Calculated properties

With PBE, we obtain for Ba2BiNbO6 (P4/mmm) (at 3 GPa) a relative change in volume ΔV/V0 of -2.406 %.